TaVO5 in Pmn21, +0.8% biaxial strain in the (010) plane
functional: r2SCAN+D3(BJ)
energy relative to the unstrained structure: 1.877 meV per atom
average in-plane stress (tensile positive): 2.854 GPa

3R-tungsten(IV) sulfide in R3m, #160, under biaxial strain of -1% in the (10-10) plane
functional: GFN1-xTB (tight binding)
energy relative to the unstrained structure: 1.634 meV per atom
average in-plane stress (tensile positive): -1.599 GPa

TiHfSe2Te2, nanosheet, +0.5% uniaxial strain along the shortest lattice vector
functional: DFT-PBE
energy relative to the unstrained structure: 0.002 meV per atom
uniaxial stress (tension positive): 0.220 N/m

rhombohedral ScInZn3O6 in R3m, #160, +3% [11-20] uniaxial strain
functional: DFT-r2SCAN
energy relative to the unstrained structure: 4.465 meV per atom
axial stress under uniaxial loading (tensile positive): 3.849 GPa